Crystal; System; Method; Remark; Defect formation energy with EF halfway between the VBM and CBM [eV]; Stable charge state q at midgap EF [e]; Energy of formation for net charge -1 with the electron chemical potential at the VBM [eV]
CuAu-I GaAlAs2; C replacing As, ordered alloy, chemical potentials referenced to the elemental phases; HSE06 hybrid DFT; not checked against measurements; 2.23; -1; 3.15